[DFT-PBEsol] In2Au6Pd (010) (space group C2/m, monoclinic), slab thickness = 6.2 Å: surface energy per unit area = 1.13 J m-2
[HSEsol+SOC] ZrGe (010) (space group Cmcm, orthorhombic), slab thickness = 5.0 Å (remark: doubtful: it includes the strain energy of another functional's geometry): surface energy per unit area = 1.51 J m-2